crystal  space group  method  result
BaZnOSe  Cmcm  DFT-r2SCAN  C44 29.3 GPa; C55 26.8 GPa; C66 47.7 GPa
Ti5CN4  R-3m  DFT-r2SCAN  C11 556 GPa; C12 149 GPa; C13 164 GPa; C33 539 GPa; C44 218 GPa; C14 18.8 GPa
Ru2Sr2As2N  C2/m  DFT-r2SCAN  C11 178 GPa; C12 62.0 GPa; C13 40.2 GPa; C22 144 GPa; C23 61.9 GPa; C33 109 GPa
Au3Hf  Pmmn  DFT-r2SCAN  C11 268 GPa; C12 119 GPa; C13 114 GPa; C22 213 GPa; C23 150 GPa; C33 272 GPa
NbS2  R3m  r2SCAN+rVV10  C11 174 GPa; C12 48.9 GPa; C13 10.7 GPa; C33 49.7 GPa; C44 9.1 GPa; C14 -2.1 GPa
ScFe2GeC  Cmcm  DFT-r2SCAN  C11 184 GPa; C12 116 GPa; C13 99.3 GPa; C22 232 GPa; C23 89.4 GPa; C33 282 GPa
Al2Au2MgY  P-3m1  DFT-r2SCAN  C11 192 GPa; C12 89.8 GPa; C13 57.9 GPa; C33 105 GPa; C44 38.4 GPa; C14 -4.6 GPa
Ru2Ca2Ge2C  C2/m  DFT-r2SCAN  C46 4.1 GPa